DFT results

4H-silicon carbide (P6_3mc, no. 186), aluminum atom occupying a carbon lattice site, 4H polytype, C(h) site, q = -1, no phonon-carrier scattering, directionally averaged | HSE06 (partly with r2SCAN force constants) + T-matrix and Boltzmann transport (remark: the same calculation in r2SCAN missed its lab check on dopants that give free carriers; the defect's scattering is probably a little low; rough, as it's largely extrapolated to long waves; from a small supercell, whose images affect the defect strongly) | lattice thermal conductivity κL (300 K, 1e21 defects/cm³): 91.4 W/(m·K)
sapphire (alumina), gold atom occupying an aluminum lattice site, charge state +2, free-carrier scattering neglected, directionally averaged | PBEsol (partly with r2SCAN force constants) + T-matrix and Boltzmann transport (remark: the same calculation in r2SCAN missed its lab check on dopants that give free carriers; the defect's scattering is probably a little low; may not be converged in the phonon mesh) | κph (T = 300 K, n_def = 1 × 10¹⁷ cm⁻³): 36.4 W/(m·K) | lattice thermal conductivity at 300 K for a defect concentration of 1 × 10¹⁸ cm⁻³: 36.1 W/(m·K) | lattice thermal conductivity κl (300 K, 1e19 defects/cm³): 33.6 W/(m·K) | lattice thermal conductivity (LTC) with 1 × 10^20 defects/cm^3 at T = 300 K: 23.3 W/(m·K) | lattice thermal conductivity κL (300 K, 1e21 defects/cm³): 9.68 W/(m·K)
wurtzite aluminum nitride (P6_3mc, no. 186), potassium atom occupying an aluminum lattice site, charge state -2, free-carrier scattering neglected, directionally averaged | r2SCAN + T-matrix and Boltzmann transport (remark: this method missed its lab check on dopants that give free carriers; the defect's scattering is probably a little low) | κph (T = 300 K, n_def = 1 × 10¹⁷ cm⁻³): 343 W/(m·K) | lattice thermal conductivity at 300 K for a defect concentration of 1 × 10¹⁸ cm⁻³: 328 W/(m·K) | lattice thermal conductivity κl (300 K, 1e19 defects/cm³): 258 W/(m·K) | lattice thermal conductivity (LTC) with 1 × 10^20 defects/cm^3 at T = 300 K: 123 W/(m·K) | lattice thermal conductivity κL (300 K, 1e21 defects/cm³): 38.5 W/(m·K)
carbon (Fd-3m, no. 227), manganese at a substitutional site, charge state -1, free-carrier scattering neglected, defect concentration 1 × 10²⁰ cm⁻³ | r2SCAN + T-matrix and Boltzmann transport (remark: this method missed its lab check on dopants that give free carriers) | lattice thermal conductivity at 300 K with defect scattering from the mass difference only: 680 W/(m·K) | lattice thermal conductivity at 300 K with defect scattering from force-constant changes only: 988 W/(m·K)
indium gallium zinc oxide (R3m, no. 160), iron atom occupying an indium lattice site, ordered approximant, 1e20 defects/cc, each with charge +2 and 3 unpaired e⁻, excl. free-carrier scattering, directional avg. | PBEsol (partly with r2SCAN force constants) + T-matrix and Boltzmann transport (remark: the same calculation in r2SCAN missed its lab check on dopants that give free carriers; the defect's scattering is probably a little low; leaves out scattering by the defect's spin or reorientation; the change in the bonds probably reaches beyond the atoms calculated; the real, disordered material conducts heat much less well) | LTC at 300 K with a 20 nm boundary MFP: 4.57 W/(m·K) | LTC at 300 K with a 100 nm boundary MFP: 7.51 W/(m·K) | LTC at 300 K with a 1000 nm boundary MFP: 12.5 W/(m·K)
diamond cubic silicon, thallium at a substitutional site, defect charge -1, carrier-phonon scattering not included | PBEsol (partly with r2SCAN force constants) + T-matrix and Boltzmann transport (remark: the same calculation in r2SCAN missed its lab check on dopants that give free carriers) | κph (T = 300 K, n_def = 1 × 10¹⁷ cm⁻³): 129 W/(m·K) | lattice thermal conductivity at 300 K for a defect concentration of 1 × 10¹⁸ cm⁻³: 120 W/(m·K) | lattice thermal conductivity κl (300 K, 1e19 defects/cm³): 96.9 W/(m·K) | lattice thermal conductivity (LTC) with 1 × 10^20 defects/cm^3 at T = 300 K: 50.1 W/(m·K)
cubic boron nitride, iron atom occupying a boron lattice site, charge state +1, free-carrier scattering neglected, defect concentration 1 × 10²⁰ cm⁻³ | HSE06 (partly with r2SCAN force constants) + T-matrix and Boltzmann transport (remark: the same calculation in r2SCAN missed its lab check on dopants that give free carriers; from a small supercell, whose images affect the defect strongly) | lattice thermal conductivity at 300 K with defect scattering from the mass difference only: 407 W/(m·K)